PBE0-D3(BJ) run on the gas-phase reaction ZnCl(OtBu) → ZnCl + OtBu finished: Zn-O distance to the leaving ligand in the reactant = 1.757 Å, total Wiberg-Mayer bond order to the leaving ligand = 0.48, relaxed force constant of the bond that breaks = 356 N/m, Bader charge on the leaving ligand in the reactant = -0.59 e, electronic dissociation energy to unrelaxed fragments = 349 kJ/mol